Computed values

[r²SCAN] hafnium disilicide (Fddd, orthorhombic), (111) surface: surface energy = 1.37 J m⁻²
[r²SCAN] Cs4PrDy2BiSeS7 (R3m, rhombohedral), (0001) surface: surface energy = 0.41 J m⁻²
[r²SCAN] AgGaSi2As4 (I-4), (110) surface (remark: may be polar): surface energy = 0.65 J m⁻²
[r2SCAN+U] Ca2WO5 (Pna21, orthorhombic), (210) surface: surface energy = 0.83 J m⁻²
[r²SCAN] BaZnI4 (P21/c, monoclinic), (101) surface: surface energy = 0.06 J m⁻²
[r²SCAN] CuAl3SiAs4Te (P1, triclinic), (01-2) surface: surface energy = 0.69 J m⁻²
[r2SCAN+rVV10] RbCuCdTe2 (Pnma, orthorhombic), (100) surface: surface energy = 0.32 J m⁻²
[r²SCAN] Sc2Al4WO12 (R-3, rhombohedral), (01-15) surface: surface energy = 1.58 J m⁻²
[r2SCAN+rVV10] zinc-blende cobalt mononitride, (331) surface: surface energy = 1.80 J m⁻²
[r2SCAN+rVV10] NF3 (Pnma), (121) surface: surface energy = 0.09 J m⁻²
[r²SCAN] HfTa3O6 (R-3), (3-1-21) surface: surface energy = 1.38 J m⁻²
[r²SCAN] elpasolite-type Cs2AgInF6, (111) surface: surface energy = 0.38 J m⁻²
[r²SCAN] InGaTeO6 (P42nm, tetragonal), (201) surface: surface energy = 1.36 J m⁻²
[r²SCAN] Re6IrB3 (P63mc), (30-31) surface: surface energy = 3.34 J m⁻²
[r²SCAN] MnAl6C5 (P2/c, monoclinic), (100) surface: surface energy = 1.01 J m⁻²
[r²SCAN] BaPd5Sb4 (P4/n, tetragonal), (210) surface: surface energy = 0.53 J m⁻²